When bis(ethylcyclopentadienyl)ruthenium adsorbed on a full inhibitor layer of CF3C2H4SH (bound by CF3C2H4SH → C3H4SF3* + ½ H2; 5.7 per nm²), less one molecule per cell, on bare Ru(0001) (1.57 nm² cell) is calculated with r2SCAN+rVV10 (remark: the reference layer relaxed to a lower form), the nearest-neighbor distance from the molecule's C to inhibitor H is 2.45 Å, the z(Ru, precursor) − z(top heavy atom, undisturbed layer) is 2.3 Å and the net QTAIM (Bader) charge of the adsorbed species is 0.07 e.

When bis(ethylcyclopentadienyl)ruthenium adsorbed on a full inhibitor layer of butanethiol (bound by BuSH + OH* → C4H9S* + H2O; 5.8 per nm²), less one molecule per cell, on hexagonal La2O3(0001) surface with a hydroxyl density of 10.0 OH/nm² (A = 1.20 nm² per cell) is calculated with r2SCAN+rVV10 (remark: the slab has a lower form; the surface has many forms, and lower ones may exist), the nearest-neighbor distance from the molecule's C to inhibitor H is 2.50 Å, the z(Ru, precursor) − z(top heavy atom, undisturbed layer) is 1.6 Å and the net QTAIM (Bader) charge of the adsorbed species is 0.02 e.

We ran r2SCAN+rVV10 on Mo(C6H6)2 adsorbed on a full inhibitor layer of butanethiol (bound by BuSH → C4H9S* + ½ H2; 6.1 per nm²), less one molecule per cell, on bare W(110) (1.48 nm² cell) (remark: the reference layer relaxed to a lower form) and found that its nearest-neighbor distance from the molecule's C to inhibitor H is 2.58 Å, its z(Mo, precursor) − z(top heavy atom, undisturbed layer) is 2.4 Å and its net QTAIM (Bader) charge of the adsorbed species is 0.02 e.

We ran r2SCAN+rVV10 on bis(ethylcyclopentadienyl)ruthenium adsorbed on a full inhibitor layer of octylphosphonic acid (bound by OctPO3H2 → PC8H18O3* + ½ H2; 5.0 per nm²), less one molecule per cell, on clean TiN(100) surface (A = 1.78 nm² per cell) (remark: its electronic state is in doubt) and found that its nearest-neighbor distance from the molecule's C to inhibitor H is 2.54 Å, its z(Ru, precursor) − z(top heavy atom, undisturbed layer) is 2.3 Å and its net QTAIM (Bader) charge of the adsorbed species is 0.02 e.